{"formula": "Ru2CoCu", "sg": "Pmmm", "case": "+3% biaxial strain in the (001) plane, other dimensions held", "xc": "MACE-MPA-0 (machine-learned potential)", "strain energy per atom [meV atom⁻¹]": 32.89, "mean in-plane stress (negative in compression) [GPa]": 12.49}
{"formula": "LaAlO3", "sg": "I4/mcm", "case": "+3% biaxial strain in the (001) plane", "xc": "DFT-PBE", "strain energy per atom [meV atom⁻¹]": 18.17, "mean in-plane stress (negative in compression) [GPa]": 8.451}
{"formula": "Mg₃CTe", "sg": "Pm-3m, #221", "case": "biaxially strained by +1.6% in the (001) plane, cell otherwise fixed", "xc": "PET-OMat-S (machine-learned potential)", "strain energy per atom [meV atom⁻¹]": 4.467, "mean in-plane stress (negative in compression) [GPa]": 2.349}
{"formula": "Ca₃SiO", "sg": "Imma, #74", "case": "biaxially strained by +2% in the (001) plane, cell otherwise fixed", "xc": "DFT-PBE", "strain energy per atom [meV atom⁻¹]": 7.001, "mean in-plane stress (negative in compression) [GPa]": 2.667}
{"formula": "LiB", "sg": "P63/mmc", "case": "+2.25% shear strain between [0001] and [1-100]", "xc": "PET-OMat-S (machine-learned potential)", "strain energy per atom [meV atom⁻¹]": 0.140, "τ [GPa]": 0.168}
{"formula": "In5PAs4", "sg": "I-4m2", "case": "-1.5% uniaxial strain along [110]", "xc": "PET-OMat-S (machine-learned potential)", "strain energy per atom [meV atom⁻¹]": 0.856, "σ (uniaxial, tension positive) [GPa]": -0.662}
{"formula": "2H-WTe₂", "case": "biaxially strained by -4.5% in the (0001) plane, cell otherwise fixed", "xc": "rev-vdW-DF2", "strain energy per atom [meV atom⁻¹]": 59.21, "mean in-plane stress (negative in compression) [GPa]": -8.787}
{"formula": "CoNi₃B₂", "sg": "Fmm2, #42", "case": "ε_biax = +1.5% in the (001) plane", "xc": "SevenNet-l3i5 (machine-learned potential)", "strain energy per atom [meV atom⁻¹]": 5.194, "mean in-plane stress (negative in compression) [GPa]": 6.199}
{"formula": "hexagonal-diamond Ge", "sg": "P63/mmc", "case": "-1% uniaxial strain along [11-20]", "xc": "DFT (LDA)", "strain energy per atom [meV atom⁻¹]": 0.950, "σ (uniaxial, tension positive) [GPa]": -1.438}
{"formula": "ordered Ba₀.₅Sr₀.₅RuO₃", "sg": "Amm2, #38", "case": "ε_biax = +2.4% in the (001) plane", "xc": "MACE-MPA-0 (machine-learned potential)", "strain energy per atom [meV atom⁻¹]": 11.86, "mean in-plane stress (negative in compression) [GPa]": 5.967}
{"formula": "ScSi₂TaO₈", "sg": "I-4m2, #119", "case": "ε = +2% along [001], all other strain components zero", "xc": "MACE-MPA-0+D3(BJ) (machine-learned potential)", "strain energy per atom [meV atom⁻¹]": 5.933, "σ (uniaxial, tension positive) [GPa]": 8.715}
{"formula": "MnP-type NiSi", "sg": "Pnma", "case": "+2.4% biaxial strain in the (001) plane, other dimensions held", "xc": "SevenNet-l3i5 (machine-learned potential)", "strain energy per atom [meV atom⁻¹]": 16.67, "mean in-plane stress (negative in compression) [GPa]": 8.509}
{"formula": "YSc₂Al₃N₆", "sg": "C2/m, #12", "case": "biaxially strained by +2% in the (001) plane, cell otherwise fixed", "xc": "PET-OMAD-S (machine-learned potential)", "strain energy per atom [meV atom⁻¹]": 12.56, "mean in-plane stress (negative in compression) [GPa]": 9.317}
{"formula": "SnPtS₂Se₂", "sg": "P3m1, #156", "case": "[1-100] axis strained uniaxially by -1.2%", "xc": "PBE+D3(BJ)", "strain energy per atom [meV atom⁻¹]": 1.188, "σ (uniaxial, tension positive) [GPa]": -1.435}
{"formula": "ordered Sn₀.₃₁₂₅Ge₀.₀₆₂₅Si₀.₆₂₅", "sg": "P2, #3", "case": "ε_biax = -1% in the (100) plane", "xc": "PET-MAD-S 1.6 (machine-learned potential)", "strain energy per atom [meV atom⁻¹]": 1.582, "mean in-plane stress (negative in compression) [GPa]": -1.066}
{"formula": "Ti2TaMo3", "sg": "Cmmm", "case": "+1% biaxial strain in the (001) plane", "xc": "PET-OMAD-S (machine-learned potential)", "strain energy per atom [meV atom⁻¹]": 1.823, "mean in-plane stress (negative in compression) [GPa]": 1.889}